Calculated properties

| Compound | Symmetry | Case | Method | Remark | Result |
|---|---|---|---|---|---|
| Pd12AlCd3 | Im-3m | - | r²SCAN | - | density of states within about 0.4 eV of the Fermi level 0.822 states/eV per atom; energy of mixing from Pd3Cd and Pd3Al in the Pm-3m structure 7.343 meV/atom |
| Zr6NO | P-31c | F substituting for O, 1 in 4 | DFT-LDA | doubtful: it includes the strain energy of another functional's geometry | substitution energy 2.08 eV |
| copper molybdate-III | - | H_O (next to 1 Mo), 1 out of 16 | r²SCAN | not the ground state; doubtful: two programs disagree under PBEsol | net spin moment of the cell 3 μB; largest spin moment on one atom 0.612 μB |
| Sr2Pt4Zn3In | P-4m2 | neutral Sr-on-Pt antisite (site 1 of 3), 30-atom cell, from the pure elements | OFR2 | doubtful: it includes the strain energy of another functional's geometry | defect formation energy 2.10 eV |